Computed values

[a collision-limit estimate on ωB97M(2)//PBE0-D3(BJ)] the gas-phase reaction Zr(OMe)3(SMe) → Zr(OMe)3 + SMe (remark: not checked against measurements): log10(k∞,max/s⁻¹) at 400 °C = -8.4
[a collision-limit estimate on r2SCAN-D4//PBE0-D3(BJ)] gas-phase reaction ZrF(OMe)3 → ZrF(OMe)2 + OMe (remark: not checked against measurements): log10(k∞,max/s⁻¹) at 200 °C = -30.3, log10(k∞,max/s⁻¹) at 300 °C = -21.6, log10(k∞,max/s⁻¹) at 400 °C = -15.4
[a collision-limit estimate on ωB97M-V//PBE0-D3(BJ)] gas-phase reaction [Zn(Me-amd)2]2 → 2 Zn(Me-amd)2, Me-amd: N,N'-dimethylacetamidinato (remark: not checked against measurements): log10(k∞,max/s⁻¹) at 200 °C = 5.5, log10(k∞,max/s⁻¹) at 300 °C = 8.1, log10(k∞,max/s⁻¹) at 400 °C = 9.9
[a collision-limit estimate on CCSD(T)//PBE0-D3(BJ)] gas-phase reaction V(SiH3)Cl3 → VCl3 + SiH3 (remark: not checked against measurements; the program warned about an electronic state): log10(k∞,max/s⁻¹) at 200 °C = 1.7, log10(k∞,max/s⁻¹) at 300 °C = 4.6, log10(k∞,max/s⁻¹) at 400 °C = 6.6
[a collision-limit estimate on PBE0-D3(BJ)] gas-phase reaction Ta(SiH3)F4 → Ta(SiH3)F3 + F (remark: not checked against measurements): log10(k∞,max/s⁻¹) at 200 °C = -44.6, log10(k∞,max/s⁻¹) at 300 °C = -33.7, log10(k∞,max/s⁻¹) at 400 °C = -26.1
[a collision-limit estimate on ωB97M(2)//PBE0-D3(BJ)] gas-phase reaction Al(SiCl3)Cl2 → AlCl2 + SiCl3 (remark: not checked against measurements): log10(k∞,max/s⁻¹) at 200 °C = -13.2, log10(k∞,max/s⁻¹) at 300 °C = -7.6, log10(k∞,max/s⁻¹) at 400 °C = -3.6
[a collision-limit estimate on CCSD(T)//PBE0-D3(BJ)] gas-phase reaction Cu(nacnac)(NH3) → Cu(nacnac) + NH3, nacnac: N,N'-dimethyl-2,4-pentanediiminato (remark: not checked against measurements): log10(k∞,max/s⁻¹) at 200 °C = 9.4, log10(k∞,max/s⁻¹) at 300 °C = 10.7, log10(k∞,max/s⁻¹) at 400 °C = 11.6
[a collision-limit estimate on CCSD(T)//PBE0-D3(BJ)] the gas-phase reaction LaCp2(CF3) → LaCp2 + CF3 (remark: not checked against measurements; a large T1 diagnostic): log10(k∞,max/s⁻¹) at 200 °C = -19.1, log10(k∞,max/s⁻¹) at 300 °C = -12.4, log10(k∞,max/s⁻¹) at 400 °C = -7.7
[a collision-limit estimate on ωB97M(2)//PBE0-D3(BJ)] the gas-phase reaction [Ca(OMe)2]2 → 2 Ca(OMe)2 (remark: not checked against measurements): log10(k∞,max/s⁻¹) at 200 °C = -7.5, log10(k∞,max/s⁻¹) at 300 °C = -2.9, log10(k∞,max/s⁻¹) at 400 °C = 0.4
[a collision-limit estimate on CCSD(T)//PBE0-D3(BJ)] gas-phase reaction Cu(OtBu) → Cu + OtBu (remark: not checked against measurements; the program warned about an electronic state): log10(k∞,max/s⁻¹) at 200 °C = -14.7, log10(k∞,max/s⁻¹) at 300 °C = -9.3, log10(k∞,max/s⁻¹) at 400 °C = -5.4
[a collision-limit estimate on PBE0-D3(BJ)] the gas-phase reaction AlH2Me → AlH2 + Me (remark: not checked against measurements): log10(k∞,max/s⁻¹) at 200 °C = -19.2, log10(k∞,max/s⁻¹) at 300 °C = -12.9, log10(k∞,max/s⁻¹) at 400 °C = -8.4
[a collision-limit estimate on ωB97M(2)//PBE0-D3(BJ)] gas-phase reaction W(CO)5(NH3) → W(CO)4(NH3) + CO (remark: not checked against measurements): log10(k∞,max/s⁻¹) at 200 °C = -1.1, log10(k∞,max/s⁻¹) at 300 °C = 2.3, log10(k∞,max/s⁻¹) at 400 °C = 4.7
[a collision-limit estimate on ωB97M-V//PBE0-D3(BJ)] gas-phase reaction Cr(CO)5(NMe3) → Cr(CO)5 + NMe3 (remark: not checked against measurements): log10(k∞,max/s⁻¹) at 200 °C = 5.1, log10(k∞,max/s⁻¹) at 300 °C = 7.4, log10(k∞,max/s⁻¹) at 400 °C = 9.0
[a collision-limit estimate on CCSD(T)//PBE0-D3(BJ)] gas-phase reaction Ti(C5Me5)(OMe)3 → Ti(OMe)3 + C5Me5 (remark: not checked against measurements): log10(k∞,max/s⁻¹) at 200 °C = -13.0, log10(k∞,max/s⁻¹) at 300 °C = -7.1, log10(k∞,max/s⁻¹) at 400 °C = -2.9
[a collision-limit estimate on ωB97M-V//PBE0-D3(BJ)] gas-phase reaction AlMeCl2(py) → AlMeCl2 + pyridine, py: pyridine (remark: not checked against measurements): log10(k∞,max/s⁻¹) at 200 °C = 2.9, log10(k∞,max/s⁻¹) at 300 °C = 5.7, log10(k∞,max/s⁻¹) at 400 °C = 7.7
[a collision-limit estimate on ωB97M-V//PBE0-D3(BJ)] gas-phase reaction Fe(C5Me5)2 → Fe(C5Me5) + C5Me5 (remark: not checked against measurements; the functionals disagree widely): log10(k∞,max/s⁻¹) at 200 °C = -24.9, log10(k∞,max/s⁻¹) at 300 °C = -16.5, log10(k∞,max/s⁻¹) at 400 °C = -10.7